DFT results

Formula & Space group & System & Method & Theoretical bandgap energy [eV] & observed \\
\hline
NbKO2 & R3m & - & M06-SX & 2.2 & - \\
ZrHfS2Se2 & P1 & - & r²SCAN+rVV10 & 0.9 & - \\
CuNa4KO2Se & P4/mmm & -1.5% [001] uniaxial strain & r2SCAN & 1.9 & - \\
La3Y2LuSb3P3 & Cm & - & HSE06 & 0.0 & - \\
trinickel silicide (Ni3Si) & Pm-3m & +2% [110] uniaxial strain & HSE06 & 0.0 & unstrained Ni3Si (Pm-3m): band gap 0 eV (metallic, no gap) \\
VWC2 & P31m & - & PBEsol & 0.0 & - \\
SrMgZn2Ge2 & P-3m1 & -2.4% biaxial strain in the (0001) plane, other dimensions held & r2SCAN & 0.0 & - \\
Sb2OS2 & Cmc21 & - & DSH & 1.3 & - \\
Al2GaN2P & Cm & (100) in-plane biaxial strain of +2.4% & HSE06 & 1.2 & - \\
Au3FrS2 & P-3m1 & at the lattice parameters of FrAg3S2 & PBEsol & 1.4 & - \\
SnIn4 & C2/m & (001) in-plane biaxial strain of +1.5% & HSE06 & 0.0 & - \\
BaCaIn2Al2Te8 & P422 & - & DD-PBE0+SOC & 1.3 & - \\
wurtz-stannite CZSiS & - & - & r²SCAN+D3(BJ)-ATM & 1.8 & band gap 3.04 eV (orthorhombic, wurtzite-derived) \\
3C-aluminium nitride & - & -1.5% [111] uniaxial strain & QSGW & 5.7 & unstrained AlN (zincblende, F-43m): band gap 5.4 eV (indirect) \\
Ar & Pm-3n & - & r²SCAN+D3(BJ) & 9.3 & Ar (solid): band gap 14.15 eV (20 K, from exciton series limit, vacuum ultraviolet reflectance) \\
In2Mn & P4/mmm & - & HSE03 & 0.0 & - \\